amorphous phase of In-Ga-Zn-O with 1:3:2 cation stoichiometry, O atom (bonded to 1 In, 2 Ga and 1 Zn; 2.23 Å from the defect) at an O vacancy holding one H (charge -1; as H on metal; the missing O was bonded to 3 Ga and 1 Zn; nearest metals Ga at 2.0 Å, Ga at 2.2 Å, Ga at 2.4 Å, Zn at 2.4 Å and Ga at 3.0 Å) by LAK on r2SCAN geometries (remark: such values missed their lab check; a learned potential made the glass; it may ionize in a larger cell; metals trap two of the electrons, and in HSE06 such forms are almost never as stable as charge +1; includes a lasting rearrangement of the glass) -> oxygen-17 quadrupolar coupling C_Q -2.72 MHz
SiHN(C(CH$_3$)(NCH$_3$))(CH$_3$)* → SiN(C(CH$_3$)(NCH$_3$))(CH$_3$)* + H* on the Ru/Si-terminated (110) surface of CsCl-type RuSi by harmonic transition-state theory on optB88-vdW//rev-vdW-DF2 (remark: the same calculation in rev-vdW-DF2 missed its lab check on barriers) -> log10(k$_f$/s⁻¹) at 200 °C -3.3, log10(k$_f$/s⁻¹) at 300 °C -0.8, log10(k$_f$/s⁻¹) at 400 °C 1.1, lg(k$_{rev}$/s⁻¹) at 300 °C, site-normalised, unit coverages 2.1
surface-hydroxylated (0001) α-Al$_2$O$_3$ (areal density of bridging OH = 15.3 nm⁻²), O atom (in a molecule with no bond to the surface; bonded to H and C; accepting an H bond from O, donating an H bond to O) of intact adsorbed hexafluoroacetylacetone (enol), 0.73 nm⁻² coverage by r2SCAN ΔSCF on r2SCAN+rVV10 geometries (remark: not checked against measurements; at best metastable, as a reacted form is lower) -> initial-state part of the O 1s shift (relative to O bonded to H and C in gaseous Hhfac) 0.01 eV
non-crystalline InGaZnO$_4$, Ga atom (bonded to 4 O; 2.67 Å from the defect) at an O vacancy holding two H (charge +2; as one H on metal and a hydroxyl; the missing O was bonded to 3 In and 1 Zn; nearest metals In at 2.0 Å, In at 2.3 Å, In at 2.4 Å, Zn at 2.4 Å and Zn at 3.0 Å) by r2SCAN (remark: not checked against measurements; a learned potential made the glass; without the cell's charged background, about 0.2 eV higher per unit of positive charge; with the core hole its sign may differ) -> initial-state ΔBE(Ga 1s) vs. the Ga mean in the defect-free film -0.12 eV, change in the atom's initial-state Ga 1s binding energy on introducing the defect 0.15 eV
TaCl$_5$/a-SiO$_2$ with 4.1 surface Si-CH$_3$ groups per nm², non-dissociative adsorption, θ = 0.69 nm⁻² by r2SCAN+rVV10 (remark: one small patch, and a learned potential made the glass) -> shortest Ta-O bond length between adsorbate and surface 2.50 Å, largest Ta-Cl bond length change, adsorbed minus free molecule 0.051 Å
EtCp adlayer on Al/Co-terminated CoAl(110), 1.6 nm² surface supercell by rev-vdW-DF2 (remark: lies above a mixture of thinner and denser layers in rev-vdW-DF2) -> work function Φ at 3.1 nm⁻² 3.73 eV, average QTAIM (Bader) charge per adsorbate at 3.1 nm⁻² -0.95 e
reaction Mo((CH3)3CN)2(N(CH3)2)2* → Mo((CH3)3CN)2(CH3NCH2)(N(CH3)2)* + H* on Mo(110) precovered with 3.4 N(CH3)2 per nm², 1.75 nm² surface supercell by harmonic transition-state theory on RPBE//rev-vdW-DF2 (remark: the layer rearranges into a higher form than its reference, and a lower one may exist; may be too fast, as any rise to the separated fragments isn't counted; the reactant is unbound in this method, so this means little) -> log10(k$_f$/s⁻¹) at 200 °C -51.0, log10(k$_f$/s⁻¹) at 300 °C -41.2, log10(k$_f$/s⁻¹) at 400 °C -34.4
rock-salt MgO, carbon incorporated on the oxygen sublattice (CO), charge -1, spin 1/2, about D3d symmetry, nucleus: O with 6 Mg at 2.04 to 2.14 Å, 3.07 Å from the atom with the most spin, mean of 6 alike by PBEsol on HSE06 geometries -> ¹⁷O A$_{iso}$ 3.13 MHz, ¹⁷O anisotropic HFCC A$_{aniso}$ (A∥ = A$_{iso}$ + 2A_aniso) 0.08 MHz, ¹⁷O quadrupole coupling constant 0.85 MHz, N↑ − N↓ in the atom's Voronoi cell -0.002 electrons
fluorinated ($\bar{1}$11) facet of m-HfO$_2$ (θ_F = 18.3 nm⁻²), surface Hf atom (bonded to 3 O and 5 F; 2.1 Å below the adsorbate-free surface's top heavy atom) beside intact adsorbed HfCl4, 0.76 nm⁻² coverage by r2SCAN+rVV10 (remark: the surface is metastable, as it has a lower form; partly dissociated, with a bond stretched by over 18%; a bond of the surface opens) -> Hf-O bond length (min) 1.96 Å, d$_{max}$(Hf–O) 2.25 Å, Hf-F bond length (min) 2.07 Å, d$_{max}$(Hf–F) 2.38 Å
single Cu adatom on Co(0001) with 0.25 ML Ni substituted into the top layer by RPBE (remark: the added element's arrangement is assumed) -> shortest distance to an Co atom at the most stable adsorption site 2.44 Å, h$_{ad}$ at the global-minimum site (zero at the clean surface's outermost atom) 1.90 Å, Bader charge in the ground-state adsorption site 0.00 e, size of the adatom's Hirshfeld spin moment at its lowest-energy binding site 0.09 μ_B
bare W(110) surface, bis(ethylcyclopentadienyl)ruthenium adsorbed on a full inhibitor layer of 3-hexyne (bound by hexyne → C6H9* + ½ H2; 3.4 per nm²), 1.48 nm² surface unit cell by transition-state theory on r2SCAN+rVV10 (remark: not checked against measurements; with estimated vibrations) -> activation energy for molecular desorption from the Arrhenius equation at 250 °C 0.64 eV, lg(A/s⁻¹) for desorption of the undissociated molecule, T = 250 °C 18.2, log10 k$_{des}$ (k$_{des}$ in s⁻¹) for desorption of the intact molecule at 150 °C 10.6, log10 k$_{des}$ (k$_{des}$ in s⁻¹) for desorption of the intact molecule at 250 °C 12.1, log10 k$_{des}$ (k$_{des}$ in s⁻¹) for desorption of the intact molecule at 350 °C 13.0
Ru$_2$Si (Pnma), randomly distributed substitutional Si on Ru sites, concentration 9% on the ruthenium sublattice, 6.2 per 100 sites overall, frozen ions, orientationally averaged by r2SCAN + Kubo-Greenwood on PBEsol geometries (remark: not checked against measurements) -> residual resistivity ρ$_0$ 189 uOhm cm, concentration-normalised residual resistivity of the defects 30 μΩ cm per % of sites
O-adsorbed Ru(0001) (θ = 11.9 O/nm², initially adsorbate-free surface), surface unit cell of 0.76 nm² by rev-vdW-DF2//r2SCAN+rVV10 (remark: r2SCAN+rVV10 missed its lab check on level shifts) -> vacuum level relative to the Fermi level 6.38 eV, ΔWF vs. unmodified surface 1.14 eV
gas-phase ion-pair formation e⁻ + SbMe2(SMe) → SbMe2⁺ + SMe⁻ + e⁻ by B2GP-PLYP-D3(BJ)//ωB97X-D3(BJ) (remark: not checked against measurements) -> 0 K thermochemical threshold energy 8.28 eV
gas-phase reaction InMe2(NHtBu) → InMe2 + NHtBu by ωB97M-V//PBE0-D3(BJ) (remark: not checked against measurements) -> BDE at 298 K 297.1 kJ mol⁻¹, reaction Gibbs energy, Δ$_r$G, at T = 298 K and p = 1 bar 240 kJ mol⁻¹, reaction Gibbs energy, Δ$_r$G, at T = 500 K and p = 1 bar 199 kJ mol⁻¹, reaction Gibbs energy, Δ$_r$G, at T = 700 K and p = 1 bar 158 kJ mol⁻¹
wurtzite AlN, tungsten incorporated on the aluminum sublattice (WAl), charge-state-specific ground-state geometry by HSE06 (remark: not checked against measurements) -> lowest diagonal component of the elastic dipole tensor in its principal axes, for charge state +1 and a Fermi level at the valence band edge (positive if it swells the crystal) 6.7 eV, P$_2$ (principal elastic dipole components ordered P$_1$ ≤ P$_2$ ≤ P$_3$, positive = expansive), q = +1, E$_F$ = E$_{VBM}$ 6.7 eV, maximum eigenvalue of the elastic dipole tensor P$_{ij}$ for q = +1 and E$_F$ = E$_{VBM}$ (positive = expansive) 7.4 eV